Formula; Symmetry; Case; Method; Remark; Result; measured
Ni2PBr; P-6m2, #187; -; rev-vdW-DF2; -; atomic volume 18.4 Å³/atom; -
SnGeO4; Pnc2, #30; -; DFT-LDA; doubtful: it includes the strain energy of another functional's geometry; E_f -1.98 eV atom⁻¹; -
wurtzite GaN; P63mc; -; DFT (PBE); -; "min. optical phonon freq. at Γ (imag. as negative) 137.6 cm^-1; mean electronic dielectric constant ε_∞ 5.991"; electronic permittivity 5.35 (hexagonal, 298 K)
Ga4AsSb3; P-43m, #215; -; DFT (PBE); doubtful; DOS within ~0.2 eV of E_F 0.025 states/eV per atom; -
Sr2NbSnO6; P4/mmm, #123; -; SevenNet-l3i5 (machine-learned potential); -; min. optical phonon freq. at Γ (imag. as negative) 44.24 cm^-1; -
NaCaLaI6; P312; -; PET-MAD-S 1.6 (machine-learned potential); -; E_f -1.86 eV atom⁻¹; -
LaHfNO2; Pmma, #51; using the LaTiNO2 cell parameters; RPBE; -; effective mass of electrons 0.50 mₑ; -
W6CoPt; P4/mmm, #123; -; BLYP; -; "DOS within ~0.2 eV of E_F 0.984 states/eV per atom; spin polarisation near the Fermi level -8.10 %; maximum local spin moment 0.689 μB"; -
tetragonal Nb5Ge3; -; -; LAK; -; DOS within ~0.4 eV of E_F 0.385 states/eV per atom; -
InGaN2; P3m1, #156; P3m1 ordering, 12% unlike pairs; DFT (PBEsol); -; "mass density 6.584 g/cc; mean nearest-neighbour (NN) spacing 2.018 angstrom; lattice constant a 3.353 angstrom; unit-cell parameter c 22.02 angstrom"; -
W2Mo2Te5SSe2; Cm, #8; -; optB88-vdW; doubtful: it includes the strain energy of another functional's geometry; E_f -0.28 eV atom⁻¹; -
Sc2BiFeO6; Cm, #8; -; DFT (PBE); doubtful; harmonic average of the effective mass of holes over crystal directions 1.631 mₑ; -
Cu2PbO2; C2/c, #15; applied [100]–[010] shear of +6.75%; DFT-LDA; doubtful; harmonic average of the effective mass of holes over crystal directions 0.828 mₑ; -
Sr2TiNbO6; P4/mmm, #123; -1% (001) biaxial strain; PET-OMat-S (machine-learned potential); -; "strain energy 2.966 meV per atom; average of the two in-plane principal stresses (tension taken as positive) -3.749 GPa"; -
IrV3O8; C2/m; -; MACE-MPA-0 (machine-learned potential); without LO-TO splitting; highest optical phonon frequency at Γ 651 cm^-1; -
TaSbO5; Pm, #6; +3.6% strain applied along the [010] axis; AM05; -; calculated E_g (direct) 1.065 eV; -
germanous oxide (GeO); Cmc2_1, #36; -; DFT-LDA; -; harmonic average of the effective mass of holes over crystal directions 1.021 mₑ; -
InB7N8; Amm2, #38; -; rev-vdW-DF2; doubtful; harmonic average of the effective mass of holes over crystal directions 1.104 mₑ; -
TiTaCoAl; Pmmm, #47; -; DFT (PBE); -; "lattice constant a 3.598 angstrom; unit-cell parameter b 3.997 angstrom; unit-cell parameter c 4.136 angstrom; mass density 8.787 g/cc; mean nearest-neighbour (NN) spacing 2.689 angstrom; shortest Ti–X distance (X in the first shell) 2.689 angstrom"; -
ferrous aluminate (FeAl2O4); Fd-3m, #227; -; DFT (PBEsol); -; net spin moment 0.00 Bohr magnetons per atom; -
Ga2SbCl; P-6m2, #187; -; rev-vdW-DF2; -; DOS within ~0.2 eV of E_F 0.248 states/eV per atom; -
Mg3Zn4O7; Cm; Cm order with 52% unlike pairs; MACE-MPA-0 (machine-learned potential); -; atomic volume 12.3 Å³/atom; -
Li2In2SeS3; C2; -; PBE0; -; calculated band gap 3.70 eV; -
Ti2MnNb6O21; Cm, #8; -; PBE+U; -; net spin moment 0.10 Bohr magnetons per atom; -
LaBiAl2O6; P4_2/mcm, #132; +1.5% strain along [100], no Poisson relaxation; PET-OMat-S+D3(BJ) (machine-learned potential); -; "strain energy 2.593 meV per atom; stress along the uniaxial loading direction (positive for tension) 5.001 GPa"; -
KMnSbO4; R-3, #148; -; r2SCAN meta-GGA; -; net spin moment 0.00 Bohr magnetons per atom; -
half-Heusler HfPtGe; -; -; DFT (PBEsol); -; "stiffness matrix element C44 82.13 GPa; Voigt-Reuss-Hill Poisson ratio ν_VRH 0.324; speed of sound (longitudinal, polycrystalline) 4.409 km s⁻¹; transverse sound velocity v_t of the polycrystalline aggregate 2.251 km s⁻¹; Debye temperature (elastic) 281.3 K"; -
WMoS4; P-6m2, #187; +2% (0001) biaxial strain; DFT-LDA; without LO-TO splitting; highest optical phonon frequency at Γ 463 cm^-1; -
GeSi3C3Sn; P3m1; +0.8% uniaxial strain along [11-20]; DFT (PBE); -; atomic volume 14.4 Å³/atom; -
GeBi2Te4; -; sheet; DFT (PBEsol); -; calculated band gap 0.93 eV; -
ferroelectric lithium metatantalate; -; +1.5% strain applied along the [11-20] axis; PW91; doubtful; harmonic average of the effective mass of holes over crystal directions 2.174 mₑ; -
Ba4InNbO8; C2/m, #12; +2% (100) biaxial strain; MACE-MPA-0 (machine-learned potential); -; "strain energy 6.294 meV per atom; average of the two in-plane principal stresses (tension taken as positive) 2.800 GPa"; -